DFT (PBEsol) run on Mg diffusion along the coincidence interface of Ru(0001) with Ti-terminated TiN(111), matched at 16:13 surface cells, rotated by 13.9°, TiN strained by 0.3% and 0.3% (remark: the same calculation in r2SCAN missed its lab check; an idealized interface) finished: energy of the substitutional Mg above the most stable state of Mg there = 0.00 eV, energy of the pair of substitutional Mg and a vacancy on Ru sites above the most stable state of Mg there = 1.67 eV